According to HSE06, orthorhombic Ag2CdGeSe2Te2 (Fmm2) (on the lattice of Ag2CdSiSe2Te2) has a calculated Eg (direct) of 0.494 eV.